DFT (PBEsol) gives the monoclinic BiLaO₃ (010) surface (space group P2₁/c, monoclinic) (slab thickness = 6.3 Å) a ⟨dNN⟩ of 2.200 Å, a vertical distance between the film's topmost and bottommost nuclei of 4.693 Å and a shortest nearest-neighbor distance of 2.100 Å.

DFT (r2SCAN) gives the (001) surface of TiNb2Ru6Al3 (space group Immm) (19.4 Å film) a ⟨dNN⟩ of 2.609 Å, a vertical distance between the film's topmost and bottommost nuclei of 17.37 Å and a shortest nearest-neighbor distance of 2.535 Å.

hybrid DFT (HSE06) predicts that the orthorhombic CdSr₂Sb₂ (010) surface (space group Cmc2₁, orthorhombic) (slab thickness = 8.8 Å) has a ⟨dNN⟩ of 3.044 Å, a vertical distance between the film's topmost and bottommost nuclei of 6.655 Å and a shortest nearest-neighbor distance of 2.837 Å.

hybrid DFT (HSE06) predicts that the (010) surface of YScIn2N4 (space group P21/m) (8.3 Å film) has a ⟨dNN⟩ of 2.189 Å, a vertical distance between the film's topmost and bottommost nuclei of 6.726 Å and a shortest nearest-neighbor distance of 2.058 Å.

hybrid DFT (HSE06) predicts that the (100) surface of InCrO3 (space group Pnma) (5.4 Å film) (remark: not the ground state) has a ⟨dNN⟩ of 1.941 Å, a vertical distance between the film's topmost and bottommost nuclei of 4.480 Å and a shortest nearest-neighbor distance of 1.867 Å.

DFT (PBEsol) predicts that the (100) surface of HoTiGe (space group P4/nmm) (4.0 Å film) has a ⟨dNN⟩ of 2.696 Å, a vertical distance between the film's topmost and bottommost nuclei of 2.243 Å and a shortest nearest-neighbor distance of 2.613 Å.

DFT (r2SCAN) predicts that the tetragonal TiZr₃N₄ (100) surface (space group I4/mmm, tetragonal) (slab thickness = 9.0 Å) has a ⟨dNN⟩ of 2.144 Å, a vertical distance between the film's topmost and bottommost nuclei of 6.858 Å and a shortest nearest-neighbor distance of 2.012 Å.

DFT (r2SCAN) predicts that the triclinic CuAg₈ (001) surface (space group P1̄, triclinic) (slab thickness = 12.2 Å) has a ⟨dNN⟩ of 2.764 Å, a vertical distance between the film's topmost and bottommost nuclei of 11.17 Å and a shortest nearest-neighbor distance of 2.670 Å.